{"compound": "AlN2Y", "space_group": "Cm, no. 8", "system": "constrained to the InAlN2 lattice", "method": "DFT (PBE)", "mean nearest-neighbour distance [Å]": 1.971, "average Y-site bond length (4 nearest neighbors) [Å]": 2.209}
{"compound": "ordered Cd0.5Zn0.5O", "space_group": "Pmc21, no. 26", "system": "+3% [001] uniaxial strain, lateral dimensions fixed", "method": "DFT (PBE)", "mean nearest-neighbour distance [Å]": 2.071, "minimum first-shell distance around O [Å]": 2.009, "first-shell O bond distance (max.) [Å]": 2.267}
{"compound": "MgSnSb2", "space_group": "R3m", "system": "on the lattice of MgSnBi2", "method": "DFT (r2SCAN)", "mean nearest-neighbour distance [Å]": 2.851, "average Sb-site bond length (4 nearest neighbors) [Å]": 2.906}
{"compound": "TaHfC2", "space_group": "P4/mmm", "system": "on the lattice of TaNbC2", "method": "DFT (PBEsol)", "mean nearest-neighbour distance [Å]": 2.223, "average Hf-site bond length (6 nearest neighbors) [Å]": 2.223}
{"compound": "AgCu3O2", "space_group": "Cmce, no. 64", "system": "ε_biax = +2% in the (001) plane, all other strains zero", "method": "DFT (r2SCAN)", "mean nearest-neighbour distance [Å]": 1.907, "minimum first-shell distance around O [Å]": 1.837, "first-shell O bond distance (max.) [Å]": 1.838}
{"compound": "NiAl", "space_group": "Pmmn", "system": "on the lattice of NiSi", "method": "DFT (PBE)", "mean nearest-neighbour distance [Å]": 2.323, "average Al-site bond length (10 nearest neighbors) [Å]": 2.507}
{"compound": "Cu2GaInO4", "space_group": "P-3m1, no. 164", "system": "+3.38% [1-100]/[0001] shear strain", "method": "DFT (PBEsol)", "mean nearest-neighbour distance [Å]": 1.899, "minimum first-shell distance around Ga [Å]": 2.045, "first-shell Ga bond distance (max.) [Å]": 2.051}
{"compound": "CaPbS2", "space_group": "P4/mmm, no. 123", "system": "constrained to the CaPbSe2 lattice", "method": "DFT (PBE)", "mean nearest-neighbour distance [Å]": 3.049, "average S-site bond length (6 nearest neighbors) [Å]": 3.053}
{"compound": "ordered Hf0.25Zr0.75O2", "space_group": "P-4m2, no. 115", "system": "-2.4% [001] uniaxial strain, lateral dimensions fixed", "method": "DFT (PBE)", "mean nearest-neighbour distance [Å]": 2.082, "minimum first-shell distance around Hf [Å]": 2.082, "first-shell Hf bond distance (max.) [Å]": 2.082}
{"compound": "Ge2N4Si", "space_group": "Cc, no. 9", "system": "+1.2% [100]/[010] shear strain", "method": "DFT (PBE)", "mean nearest-neighbour distance [Å]": 1.793, "minimum first-shell distance around Si [Å]": 1.753, "first-shell Si bond distance (max.) [Å]": 1.790}
{"compound": "AgCoCu", "space_group": "P3m1, no. 156", "system": "+1.5% [11-20]/[0001] shear strain", "method": "DFT (PBEsol)", "mean nearest-neighbour distance [Å]": 2.525, "minimum first-shell distance around Ag [Å]": 2.639, "first-shell Ag bond distance (max.) [Å]": 2.739}
{"compound": "Li2Bi", "space_group": "Fd-3m", "system": "on the lattice of Au2Bi", "method": "DFT (PBE)", "mean nearest-neighbour distance [Å]": 3.021, "average Li-site bond length (6 nearest neighbors) [Å]": 2.857}